First-principles data

Q: What does rev-vdW-DF2 give for the reaction Ni(PF3)4(g) + 3/2 AlH(CH3)2(g) → NiAl(s) + 1/2 Al(CH3)3(g) + 4 PF3(g) + 3/2 CH4(g) (remark: this method missed its lab check, putting depositions too far uphill)?
A: The ΔE_el for the reaction is -1.09 eV, the reaction free energy at 200 °C with each gas at 1 bar is -3.42 eV, the reaction free energy at 300 °C with each gas at 1 bar is -3.89 eV and the reaction free energy at 400 °C with each gas at 1 bar is -4.34 eV.

Task: estimate the r²SCAN+rVV10 result for vacancy-compensated In-doped Pca2₁ Hf0.5Zr0.5O2, In on 12.5% of cation sites and vacancies on 3.12% of O sites (zero pressure, single Hf14Zr14In4O62 SQS realization, uniform (no nucleation or domain walls) switching through the tetragonal phase) (remark: the tetragonal structure is distorted).
Answer: transition-state cell volume normalized per cation site 33.70 Å³ and computed band gap (at the transition state) 3.88 eV

Q: What does HSE06 give for W on Hf's site next to interstitial H in monoclinic HfO2 in P21/c (in its lowest form at each charge) (remark: the supercell may bias an open shell's anisotropy; not checked against measurements)?
A: The ΔE^f (q = 0, hydrostatic, ΔV/V_0 = -1.5%) is -55 meV, the ΔE^f (q = 0, hydrostatic, ΔV/V_0 = +1.5%) is 63 meV, the E_form(ε_biax = -2%) − E_form(ε_biax = 0), (001) plane, q = 0 is 57 meV, the E_form(ε_biax = +2%) − E_form(ε_biax = 0), (001) plane, q = 0 is -40 meV, the strain-induced shift in formation energy for charge state q = 0, uniaxial stress along [100], ε = -1% is -17 meV and the strain-induced shift in formation energy for charge state q = 0, uniaxial stress along [100], ε = +1% is 15 meV.

Task: estimate the rev-vdW-DF2 result for splitting of chemisorbed CH3CN into adsorbed CH2CN and a hydrogen adatom on Si-terminated CoSi2(111) (remark: this method missed its lab check).
Answer: activation barrier relative to the adsorbed reactant 1.47 eV and apparent activation energy relative to the gas-phase reactant 0.22 eV

Task: estimate the optB88-vdW//PBE0-D3(BJ) result for the gas-phase reaction HN(CH3)2 → CH3NHCH2 + H (remark: not checked against measurements).
Answer: ΔH_298K of reaction 371.7 kJ/mol

Q: What does HSE06 give for Zr replacing Al (ZrAl) in sapphire (Al2O3) (most stable configuration of each charge state) (remark: the supercell may bias an open shell's anisotropy; not checked against measurements)?
A: The biaxial strain coefficient of the formation energy ((001) plane, tensile strain positive) in charge state -1, Fermi energy at the valence-band maximum is -495 meV/% and the formation energy change per unit tensile strain under [100] uniaxial stress, q = -1, E_F at the valence band maximum is -174 meV/%.

Q: What does RPBE//r²SCAN+rVV10 give for the reaction PH3(g) → PH2* + H* (dissociative adsorption) at neighbouring atoms of two dimers in one row (bare Ge and bare Ge) on clean Si(001)-2×1 (2.36 nm² cell) (remark: r2SCAN+rVV10 missed its lab check on barriers; a higher saddle may lie on the way; the adsorbed state is at another site; the path was followed in a higher electronic state)?
A: The activation energy with respect to the adsorbed reactant is 1.11 eV.

Q: What does rev-vdW-DF2//r²SCAN+rVV10 give for the reaction OH* + BuSH → SBu* + H2O (BuSH = butanethiol) on a-Si2N2O with NH2, OH and NH surface densities of 1.7, 3.4 and 3.4 nm⁻² (1.18 nm² periodic slab model) (remark: not checked against measurements; its edge-sharing tetrahedra may be unusually reactive; one patch of a glass that a learned potential made; the slab has a lower form)?
A: The ΔE_rxn (separated reactants → adsorbed products) is -0.31 eV, the net reaction energy with reactants and products at infinite separation is 0.30 eV and the by-product desorption energy is 0.61 eV.